DFT results

Calculations on a hafnium-on-aluminum substitution paired with a nitrogen vacancy in AlN (charge -2, atom: N with 3 Al at 1.85 to 1.89 Å and 1 Hf at 2.18 Å, 2.2 Å from the defect) with PBEsol ΔSCF on r²SCAN geometries (remark: such values missed their lab check) yield a N 1s core-level shift (CLS) referenced to the ideal bulk crystal of -1.20 eV.
Calculations on an N vacancy plus H close to the interface between SiO2 and a polar face of GaN (1.3 Å into the GaN from interface 1, the Ga face, (0001), of GaN against SiO2) with TASK (remark: one site in one model; includes a wider rearrangement of the stack; its depth differs with its charge; the same calculation in HSE06 missed its lab check) yield a thermodynamic charge transition level ε(+2/0) referenced to the GaN valence band maximum of 1.60 eV.
Calculations on the breaking of the silicon-silicon bond in Si(SiH3)3-SiH3 (a molecular model of silicon) by the OH⁻ ion in water (3 further explicit waters, etchant at 1 mol/L, associative path) with ωB97M-V/C-PCM//B3LYP-D4 (remark: this method missed its lab check) yield a relative Gibbs energy of the pre-reactive complex (25 °C, separated reactants as zero) of 43.2 kJ/mol, a ΔG of TS1 for Si-O bond formation at 25 °C with respect to the separate reactants of 45.8 kJ/mol, a relative Gibbs energy of intermediate 1 (adduct, 25 °C, separated reactants = 0) of 37.0 kJ/mol, a relative Gibbs energy ΔG of INT2 (bond cleaved, incoming group bound to the central atom, 25 °C, separated reactants as zero) of 32.5 kJ/mol, a G_rel of the 3rd TS (H transfer, T = 25 °C, zero at separated reactants) of 51.6 kJ/mol and a G(product complex) − G(separated reactants) at 25 °C of -49.1 kJ/mol.
With r²SCAN ΔSCF, we obtain for Al on Ga's site next to interstitial Li in β-Ga2O3 (C2/m) (charge +1, on the Ga site with 6 O at 1.94 to 2.07 Å, atom: Li with 4 O at 1.76 to 2.26 Å and 4 Ga at 2.31 to 2.60 Å, part of the defect) (remark: such values missed their lab check, which had only other elements) a Li 1s core-level binding energy shift relative to substitutional Li on the Ga site in charge state -2 of 2.23 eV, an initial-state contribution to the Li 1s core-level shift relative to substitutional Li on the Ga site in charge state -2 of 2.69 eV and a final-state contribution to the Li 1s core-level shift relative to Li on the Ga site in charge state -2 of -0.46 eV.
With r²SCAN+rVV10, we obtain for polar orthorhombic (Pca21) ZrO2 with La on 6.25% of the cation sites and compensating vacancies on 1.56% of the O sites (clamped to the polar phase's (111) plane at +2% biaxial strain, in its own lowest orientation, one quasi-random Zr30La2O63 cell) (remark: not checked against measurements) a shortest pseudocubic lattice parameter of 5.129 angstrom, an intermediate axis length of the pseudocubic unit cell of 5.160 angstrom and a length of the longest pseudocubic cell edge of 5.343 angstrom.
With r²SCAN on r²SCAN+rVV10 geometries, we obtain for a C atom (in a molecule with no bond to the surface; bonded to 3 H and C) of intact adsorbed BuOH on α-cristobalite SiO2(101) with 2.4 OSiMe3 and 2.4 OH per nm² (coverage 0.61 per nm²) (remark: one of several forms of this termination) a ground-state Bader charge of C of 0.04 e, a Bader charge on core-ionised C, counting the hole's positive charge of -1.11 e and a change in adsorbate Bader electron population from the ground state to the core-hole state (overestimates electron transfer) of 0.05.
Calculations on the splitting of adsorbed HfF2 into adsorbed HfF and one fluorine adatom on the silicon-terminated (210) face of HfSi (axis lengths b < c < a) with r²SCAN+rVV10//rev-vdW-DF2 (remark: this method puts whole depositions too far uphill) yield a ΔrE for separately adsorbed species of 1.14 eV.
With harmonic transition-state theory on rev-vdW-DF2, we obtain for Mo(NH2)(PF3)4* decomposition to Mo(NH)(PF3)4* + H* over Mo/N-terminated β-Mo2N(001) (remark: this method missed its lab check on barriers) a log10(k1/s⁻¹), forward step, T = 200 °C of 3.2, a log10(k1/s⁻¹), forward step, T = 300 °C of 5.0 and a log10(k1/s⁻¹), forward step, T = 400 °C of 6.2.